First-principles data

- As dangling bond with two Ga and one Al back bonds near the interface between Al2O3 and As-terminated GaAs(001), depth 1.0 Å in GaAs from interface 2, between its lower As-terminated (001) face and Al2O3: HSE06 (remark: one site in one model; this method failed its lab check on Si and SiC) transition level above valence band of GaAs (+1/-1) 1.09 eV, transition level below conduction band of GaAs (+1/-1) 0.16 eV, transition level above valence band of amorphous Al2O3 (+1/-1) 4.73 eV, transition level below conduction band of amorphous Al2O3 (+1/-1) 0.71 eV